bare TiN(100) versus amorphous Si3N4 with 4.3 NH2 and 4.3 NH per nm², initial uptake of (2,4-dimethylpentadienyl)(ethylcyclopentadienyl)ruthenium after the inhibitor pyridine (100 Pa; a full layer wherever it stays), precursor at 10 Pa
functional: transition-state theory on r2SCAN+rVV10 (no better than guessing on published processes)
remark: this method missed its lab check on sticking probabilities; first steps on ideal surfaces, not a film's selectivity; one patch of a glass that a learned potential made; the slab has a lower form; this approach missed its lab check on selectivity; uptake on Si3N4 may be too low; uptake on TiN(100) may be too low
log10 of the uptake rate on TiN(100) over that on Si3N4 at 250 °C: -56.6
log10 of the uptake rate on TiN(100) over that on Si3N4 at 350 °C: -48.5